compound  symmetry  method  formation energy from the elements [eV per atom]
C24H23BrO3  P1  r2SCAN+rVV10  -0.14
BaZn2Al6  P4/mmm  DFT-r2SCAN  -0.12
NiRhPd  Cm  DFT-r2SCAN  0.04
RbZn3F9  P6/mmm  DFT-r2SCAN  -2.28
V5Fe2  C2/m  DFT-r2SCAN  -0.07
LiPt4CdP  P4/mmm  DFT-r2SCAN  -0.52
Cs3RbTc2O8  C2/m  DFT-r2SCAN  -1.85
Ba4ZnNb3O12  Im-3m  DFT-r2SCAN  -3.01
C12H17N3O7  P-1  r2SCAN+rVV10  -0.47
Cs3CaTc2O8  P-3m1  DFT-r2SCAN  -2.00
Zr2Ti2Co2In5  P2/m  DFT-r2SCAN  -0.34
La4GeTeS2  P2/m  r2SCAN+rVV10  -1.96
Sr2YPd4Sb3  P-4m2  DFT-r2SCAN  -0.93
Sc2PtAlS  P4/nmm  DFT-r2SCAN  -1.50
Ru2ZrSn  Fm-3m  DFT-r2SCAN  -0.66
La2RuPt3As4  P-4m2  DFT-r2SCAN  -0.96